DFT results

| Crystal | Symmetry | System | Method | Remark | Result |
|---|---|---|---|---|---|
| triclinic H3BOF4 | P-1, #2 | - | HSE06+D3(BJ) | - | calculated smallest valence-to-conduction band gap at the same k-point 10.16 eV |
| cubic Pd | Fm-3m, #225 | biaxial ε∥ = +0.75%, (111) plane | DFT (PBEsol) | - | basal-plane ρλ 4.181 10⁻¹⁶ Ω m²; (ρλ)_c 3.723 10⁻¹⁶ Ω m²; strain energy 1.511 meV atom⁻¹; ⟨σ∥⟩ (tension positive) 2.165 GPa |
| Ca4PbTe5 | I4/mmm | +5.4% shear strain between [100] and [001] | hybrid DFT (HSE06) | - | wavenumber of the lowest-lying optical phonon at the Brillouin zone centre (negative if imaginary) 28.43 cm⁻¹ |
| rhombohedral Hf2V3Co | R-3m, #166 | - | DFT (PBEsol) | without LO-TO splitting | highest optical phonon frequency at Γ 331 cm⁻¹ |
| TaVCN | Imm2 | - | DFT (PBEsol) | - | V/N 9.8 Å3/atom |
| trigonal WTa2S5Te | P3m1, #156 | - | rVV10 | - | near-Fermi-level density of states (DOS, window half-width ≈ 0.2 eV) 0.795 states/eV per atom |
| Bi2Te3-type In2Te3 | R-3m | +2.4% uniaxial strain along [0001] | rVV10 | without LO-TO splitting | highest optical phonon frequency at Γ 135 cm⁻¹ |
| orthorhombic BaAlGaSe4 | Ama2, #40 | ε_[001] = -1.5%, uniaxial | PBEsol+D3(BJ) | - | calculated smallest valence-to-conduction band gap at the same k-point 2.483 eV |
| orthorhombic TiNb2Al9 | Fmmm, #69 | - | hybrid DFT (HSE06) | - | wavenumber of the lowest-lying optical phonon at the Brillouin zone centre (negative if imaginary) 133.0 cm⁻¹ |
| rhombohedral Ag2CaGeCl6 | R3, #146 | - | vdW-DF3-opt2 | - | calculated smallest valence-to-conduction band gap at the same k-point 3.023 eV |
| PbSi3C3Sn | Pm | +1% biaxial strain in the (001) plane | DFT (r2SCAN) | without LO-TO splitting | highest optical phonon frequency at Γ 858 cm⁻¹ |
| LiCu3SSe | P3m1 | - | hybrid DFT (HSE06) | - | calculated bandgap 1.76 eV |